Computed values

CSO3ClF3 (P21/c) | r²SCAN+rVV10 shifted to the HSE06 gap | n(0) 1.55 | high-frequency dielectric constant 2.40 | refractive index at a wavelength of 589 nm 1.56 | Δn (long-wavelength limit) 0.098 | Δn at 589 nm 0.107 | constringence 63
CsErVBr6 (P312) | r²SCAN+U+rVV10 shifted to the HSE06 gap | n(0) 1.73 | high-frequency dielectric constant 3.00 | refractive index at a wavelength of 589 nm 1.76 | Δn (long-wavelength limit) 0.012 | Δn at 589 nm 0.014 | constringence 33
magnesium sulfide (P42/mnm) | r²SCAN shifted to the HSE06 gap | n(0) 1.93 | high-frequency dielectric constant 3.73 | refractive index at a wavelength of 589 nm 1.98 | Δn (long-wavelength limit) 0.001 | Δn at 589 nm 0.002 | constringence 25; vs lab value: MgS (halite structure, Fm-3m): refractive index = 2.27 (at 589 nm); MgS (rock salt, Fm-3m): electronic permittivity = 5.1
mercurous azide (P21/c) | r²SCAN+rVV10 shifted to the HSE06 gap | n(0) 2.36 | high-frequency dielectric constant 5.56 | refractive index at a wavelength of 589 nm 2.54 | Δn (long-wavelength limit) 0.739 | Δn at 589 nm 0.871 | constringence 9.3